Computed values

Crystal, Space group, Case, Method, Remark, Magnetic moment [Bohr magnetons per atom]
AuMn2NiSb2, No. 189, -, DFT (PBEsol), -, 1.33
CrF2, No. 14, "ε_[100] = +1.5%, uniaxial", LAK, -, 1.33
Co3IrRu3, No. 156, "ε_[0001] = -2%, uniaxial", DFT (PBE), -, 0.62
S8TaV, No. 89, cell parameters taken from TaNbS8, DFT (PBE), doubtful, 0.02
Hf2ZrMoO8, Amm2, -, PBEsol+U, -, 0.17
Fe4Si3Sn, No. 146, "ε_[0001] = -0.5%, uniaxial", DFT (PBE), -, 0.51
GaMn3N, No. 221, FM spin arrangement, SCAN, -, 1.74
F3Fe2O, No. 38, -, r2SCAN meta-GGA, doubtful, 1.50